First-principles data

formula & case & theory & remark & C 1s BE shift (adsorbate-free surface WF added, ref. C bonded to 3 H and N in PDMAT gas) [eV] \\
\hline
Ru(0001) (clean surface) & C atom (in C8H24N4Ta; bonded to 3 H and N; one of 8 alike) of the adsorbed product of the step Ta(NMe2)5 → Ta(NMe2)4* + NMe2*, surface concentration Γ = 0.99 nm⁻² & PBEsol ΔSCF on r²SCAN+rVV10 geometries & not checked against measurements; the product may have lower forms & 0.10 \\